Computed values

| formula | symmetry | case | theory | remark | result |
|---|---|---|---|---|---|
| ZrSi2 | Cmcm | Ni on Si's site, the lowest of the inequivalent sites, rich limits set by the pure elements or spontaneous vacancies, ignoring other compounds | RPBE on r2SCAN geometries | not checked against measurements | Ni impurity formation energy in the Zr-rich limit, referenced to bulk Ni -0.96 eV; Ni impurity formation energy in the Si-rich limit, referenced to bulk Ni -0.13 eV |
| cubic Mo$_{3}$Si | Pm$\bar{3}$n, No. 223 | cadmium substituting for silicon | DFT (r2SCAN) | not checked against measurements | solution energy of Cd relative to bulk Cd and bulk Si 2.69 eV |
| orthorhombic Mo$_{2}$C | Pbcn, No. 60 | F at a vacancy trap on the C sublattice, F adjacent to 4 Mo and 2 C, including the cost of creating the C vacancy, relative to gas-phase F$_{2}$ and pure carbon | DFT (r2SCAN) | not checked against measurements | heat of solution without zero-point correction 0.60 eV; ZPE-corrected solution energy 0.65 eV |
| tetragonal Nb$_{4}$N$_{3}$ | I4/mmm, No. 139 | Cl at a vacancy trap on the Nb sublattice, minimum-energy V_Nb site, Cl neighbors: 5 Nb + 8 N, incl. E$_{f}$(V_Nb), μ_Cl from HCl consumed and H$_{2}$ formed, μ_Nb from elemental Nb | r2SCAN+rVV10 on rescaled r2SCAN geometries | not checked against measurements | heat of solution without zero-point correction 2.33 eV; solution energy E$_{sol}$ with r²SCAN ZPE 2.33 eV |
| an extra Li atom in amorphous Ni50Ta50 | - | relaxed from the largest voids, mean over sites | PBEsol on r2SCAN geometries | not checked against measurements; a learned potential made the glass | heat of solution relative to bulk Li 1.16 eV; E$_{sol}$(TS) of the lowest-barrier hop, ref. bulk Li 2.34 eV |
| cubic WN | Pm$\bar{3}$m, No. 221 | rhodium substituting for nitrogen | optB86b-vdW on r2SCAN geometries | not checked against measurements | E$_{sol}$(Rh) vs. bulk Rh and N$_{2}$ 3.80 eV |
| cubic RuSi | Pm$\bar{3}$m, No. 221 | beryllium substituting for ruthenium, chemical-potential range limited by precipitation of the pure elements or by vacancies forming spontaneously, without other compounds as competing phases | RPBE on r2SCAN geometries | not checked against measurements | Be impurity formation energy in the Ru-rich limit, referenced to bulk Be 1.96 eV; Be impurity formation energy in the Si-rich limit, referenced to bulk Be 1.49 eV |
| tetragonal WSi$_{2}$ | I4/mmm, No. 139 | interstitial osmium | PBEsol on r2SCAN geometries | not checked against measurements; may not be converged with the cell's size | heat of solution of Os from bulk osmium 6.45 eV |
| MoC | P-6m2 | Au on Mo's site | RPBE on r2SCAN geometries | not checked against measurements | solution energy of Au relative to bulk Au and bulk Mo 4.81 eV |
| As$_{2}$Se$_{3}$ (amorphous) | - | one CO molecule, energetically preferred site in one glass model, centered 3.26 Å from the nearest atom of the unperturbed network, closest approach O–Se at 3.35 Å | r2SCAN+rVV10 | not checked against measurements; a learned potential made the glass | solution energy (relative to the free gas, negative if bound) -0.22 eV; ZPE term in the dissolution energy 0.02 eV |
| an extra Nb atom in amorphous NbN | - | relaxed from the largest voids, mean over sites | DFT (r2SCAN) | not checked against measurements; a learned potential made the glass; an estimate, as the glass settled further at some sites; the glass settled further at some sites | heat of solution relative to bulk Nb -0.18 eV |
| cubic CoSi$_{2}$ | Fm$\bar{3}$m, No. 225 | hafnium substituting for silicon | RPBE on r2SCAN geometries | not checked against measurements | solution energy of Hf relative to bulk Hf and bulk Si 0.56 eV |
| tetragonal Ta | P4$_{2}$/mnm, No. 136 | substitutional beryllium, lowest-energy inequivalent site | optB86b-vdW on r2SCAN geometries | not checked against measurements | heat of solution of Be from bulk beryllium 0.38 eV |
| trigonal Ta$_{2}$N | P$\bar{3}$1m, No. 162 | C at a vacancy trap on the N sublattice, the lowest of the inequivalent N sites, C coordinated by 6 Ta, vacancy formation included, C referenced to diamond, removed N to the pure element | r2SCAN+rVV10 on rescaled r2SCAN geometries | not checked against measurements | heat of solution without zero-point correction 0.90 eV |
| NbB2 | P6/mmm | interstitial Cr | optB86b-vdW on r2SCAN geometries | not checked against measurements; it pushes an atom of B off its site | heat of solution of Cr from bulk chromium 6.88 eV |
| NbC | Fm-3m | Sn on Nb's site | optB86b-vdW on r2SCAN geometries | not checked against measurements | solution energy of Sn relative to bulk Sn and bulk Nb 5.47 eV |